| crystal | system | theory | remark | result |
|---|---|---|---|---|
| w-Al$_{0.67}$Sc$_{0.33}$N(0001) capacitor (W(110) electrodes, shorted, V = 0) | 8 cation planes thick, ordered alloy with zigzag chains of the rarer cation, bcc W strained to fit the film, abrupt single-domain model, at the interface that the polarization points away from | r²SCAN+rVV10 | not checked against measurements | distance from the film's outermost cations to the electrode's first plane 2.57 Å; buckling of the electrode's first plane 0.25 Å; Bader charge of the nearer half of the electrode 3.34 e/nm²; mean Bader charge of the film's outermost N -2.01 e; greatest height of the film's N beyond its outermost cations 0.91 Å |
| (001)-oriented polar orthorhombic Hf$_{0.5}$Zr$_{0.5}$O$_{2}$ (space group Pca2_1) between short-circuited (110)-oriented tungsten electrodes | 8 cation planes thick, ordered alloy, bcc W strained to fit the film, abrupt single-domain model, polarization counted from cubic fluorite, with 1/6 O removed for each outermost cation at its top interface, polarized away from the top interface, at the interface that the polarization points away from | r²SCAN+rVV10 | not checked against measurements | distance from the film's outermost cations to the electrode's first plane 2.78 Å; buckling of the electrode's first plane 0.23 Å; Bader charge of the nearer half of the electrode 2.14 e/nm²; mean Bader charge of the film's outermost O -1.26 e; greatest height of the film's O beyond its outermost cations 1.48 Å |
| w-Al$_{0.67}$Sc$_{0.33}$N(0001) capacitor (Pt(111) electrodes, shorted, V = 0) | 8 cation planes thick, ordered alloy with zigzag chains of the rarer cation, at +1% biaxial strain, fcc Pt strained to fit the film, abrupt single-domain model, at the interface that the polarization points toward | r²SCAN+rVV10 | not checked against measurements | distance from the film's outermost cations to the electrode's first plane 2.38 Å; buckling of the electrode's first plane 0.17 Å; Bader charge of the nearer half of the electrode -5.10 e/nm²; mean Bader charge of the film's outermost N -2.17 e; greatest height of the film's N beyond its outermost cations -0.40 Å |
| short-circuited Ag(001)/PbZr$_{0.5}$Ti$_{0.5}$O$_{3}$(001)/Ag(001) capacitor with a tetragonal P4mm film | 17 cation planes thick, ending in PbO, ordered alloy, fcc Ag strained to fit the film, single domain, at the interface that the polarization points toward | r²SCAN+rVV10 | not checked against measurements; an interface reacted | distance from the film's outermost cations to the electrode's first plane 2.42 Å; buckling of the electrode's first plane 0.00 Å; Bader charge of the nearer half of the electrode -0.89 e/nm²; mean Bader charge of the film's outermost O -1.20 e; greatest height of the film's O beyond its outermost cations -0.34 Å |
| a shorted capacitor of polar (Pca21) Hf0.5Zr0.5O2 (001) between Mo(110) electrodes | 8 cation planes thick, ordered alloy, bcc Mo strained to fit the film, abrupt single-domain model, polarization counted from cubic fluorite, with 1 O removed for each outermost cation at its top interface, polarized away from the top interface, at the interface that the polarization points toward | r²SCAN+rVV10 | not checked against measurements | distance from the film's outermost cations to the electrode's first plane 2.55 Å; buckling of the electrode's first plane 0.35 Å; Bader charge of the nearer half of the electrode 0.32 e/nm²; mean Bader charge of the film's outermost O -1.26 e; greatest height of the film's O beyond its outermost cations 1.13 Å |
| a shorted capacitor of tetragonal (P4mm) BaTiO3 (001) between Au(001) electrodes | 16 cation planes thick, ending in TiO2 below and BaO above, fcc Au strained to fit the film, abrupt single-domain model, polarized toward the top interface, reached by spontaneous reversal from the opposite polarity, at the interface that the polarization points toward | r²SCAN+rVV10 | not checked against measurements | distance from the film's outermost cations to the electrode's first plane 3.21 Å; buckling of the electrode's first plane 0.12 Å; Bader charge of the nearer half of the electrode -1.74 e/nm²; mean Bader charge of the film's outermost O -1.24 e; greatest height of the film's O beyond its outermost cations -0.17 Å |
| short-circuited ZrN(111)/Al$_{0.75}$Sc$_{0.25}$N(0001)/ZrN(111) capacitor with a wurtzite film and N-terminated electrodes | 8 cation planes thick, ordered alloy with zigzag chains of the rarer cation, rock-salt ZrN strained to fit the film, single domain, at the interface that the polarization points toward | r²SCAN+rVV10 | not checked against measurements; an electrode reconstructed; an interface reacted | distance from the film's outermost cations to the electrode's first plane 1.98 Å; buckling of the electrode's first plane 0.09 Å; Bader charge of the nearer half of the electrode -4.86 e/nm²; mean Bader charge of the film's outermost N -2.25 e; greatest height of the film's N beyond its outermost cations -0.49 Å |
| a shorted capacitor of wurtzite GaN (0001) between Ta-ended TaC(111) electrodes | 8 cation planes thick, rock-salt TaC strained to fit the film, single domain, at the interface that the polarization points away from | r²SCAN+rVV10 | not checked against measurements; an interface reacted | distance from the film's outermost cations to the electrode's first plane 2.72 Å; buckling of the electrode's first plane 0.00 Å; Bader charge of the nearer half of the electrode 4.68 e/nm²; mean Bader charge of the film's outermost N -1.64 e; greatest height of the film's N beyond its outermost cations 0.62 Å |